{"formula": "tetragonal Pd5GaAs", "sg": "P4/mmm", "xc": "r2SCAN meta-GGA", "bulk modulus [GPa]": 169}
{"formula": "tetragonal CdAu2O4", "sg": "I41/a", "xc": "r2SCAN+U", "bulk modulus [GPa]": 123}
{"formula": "monoclinic Cu2C6N5H4Br", "sg": "Cc", "xc": "r2SCAN+rVV10", "bulk modulus [GPa]": 35}
{"formula": "orthorhombic Al4SnO7", "sg": "Pmn21", "xc": "r2SCAN meta-GGA", "bulk modulus [GPa]": 53}